Simulation summary

[r²SCAN+rVV10] fcc Ag(110)/cubic CsCl(110) stack: shortest film–substrate distance = 2.71 Å, interface dipole = 1.54 eV
[r²SCAN+rVV10] delafossite PtCoO₂(011̄2)/scheelite CaWO₄(112) stack: shortest film–substrate distance = 1.85 Å, interface dipole = 0.629 eV
[r²SCAN+rVV10] hexagonal Ho(101̄0)/cubic ZnS(100) stack: shortest film–substrate distance = 2.70 Å, interface dipole = -2.57 eV
[r²SCAN+rVV10] cubic AlAs(100)/SiO₂(001) [P4₁2₁2] stack, fit 2: shortest film–substrate distance = 1.71 Å
[r²SCAN+rVV10] P63/mmc Hf3Al3C5(0001) on Fm-3m CaS(100): shortest film–substrate distance = 2.46 Å, interface dipole = 0.827 eV
[r²SCAN+rVV10] L21 Co₂FeAl(111)/rhombohedral Al₂O₃(0001) stack: shortest film–substrate distance = 2.04 Å, interface dipole = 0.286 eV
[r²SCAN+rVV10] fcc Pt(110)/cubic Li₂Te(110) stack, fit 3: shortest film–substrate distance = 2.51 Å, interface dipole = 1.56 eV
[r²SCAN+rVV10] fcc Al(100)/rock-salt MgO(100) stack, fit 2: shortest film–substrate distance = 1.90 Å, interface dipole = 1.86 eV
[r²SCAN+rVV10] P63/mmc ZrNi3(10-10) on P21/c HfO2(10-1): shortest film–substrate distance = 1.95 Å, interface dipole = 0.467 eV
[r²SCAN+rVV10] cubic LaZn(110)/hexagonal GaN(112̄0) stack: shortest film–substrate distance = 2.09 Å, interface dipole = -1.24 eV
[r²SCAN+rVV10] orthorhombic Zr₃AlN(010)/cubic ZnS(110) stack: shortest film–substrate distance = 2.60 Å, interface dipole = -0.483 eV
[r²SCAN+rVV10] cubic Fe(110)/monoclinic HfO₂(101̄) stack: shortest film–substrate distance = 2.01 Å, interface dipole = 1.20 eV
[r²SCAN+rVV10] rutile IrO₂(110)/cubic NaCl(100) stack: shortest film–substrate distance = 2.25 Å, interface dipole = 2.35 eV
[r²SCAN+rVV10] Cmcm ScSi(001) on P63mc AlN(10-10): shortest film–substrate distance = 1.80 Å, interface dipole = 0.366 eV
[r²SCAN+rVV10] fcc Au(111)/hexagonal AlN(101̄0) stack: shortest film–substrate distance = 2.17 Å, interface dipole = 0.788 eV
[r²SCAN+rVV10] P6/mmm ThIr5(0001) on Fm-3m Li3Sb(111): shortest film–substrate distance = 2.45 Å, interface dipole = 2.59 eV